Calculated properties

Q: What does r2SCAN meta-GGA give for BaNi3Ag2 (space group P6/mmm)?
A: The Bader partial charge averaged over Ba sites is 1.22 e, the Bader partial charge averaged over Ni sites is -0.18 e and the Bader partial charge averaged over Ag sites is -0.34 e.

Task: estimate the r²SCAN shifted to the HSE06 gap result for FeHfH3 (space group Cmcm).
Answer: refractive index extrapolated to infinite wavelength 4.23, ε_inf 17.9, real refractive index (589 nm) 4.12, long-wavelength birefringence 0.523, optical anisotropy Δn (589 nm) 0.713 and energy at which direct absorption first reaches 1 per micrometre 1.31 eV

Q: What does r2SCAN meta-GGA give for CaCuO2 (space group P4/mmm)?
A: The closest Cu–O contact distance is 1.92 Å and the closest Ca–O contact distance is 2.49 Å.

Q: What does r2SCAN meta-GGA give for Sc2Ir2Ga3 (space group C2/m)?
A: The mean Sc Bader volume is 11.0 Å3, the mean Ir Bader volume is 24.7 Å3 and the mean Ga Bader volume is 15.8 Å3.